First-principles data

We ran rev-vdW-DF2 on Ir(cyclo[C(CHCH3)CHCHCHCH]) adsorbed on Ir(111) precovered with 5.8 O per nm² (supercell area of 1.03 nm²) and found that its shortest Ir(adsorbate)–Ir(surface) bond length is 2.55 Å, its longest C-C bond length in the adsorbate is 1.49 Å and its d_max(Ir-C) within the adsorbate is 2.25 Å.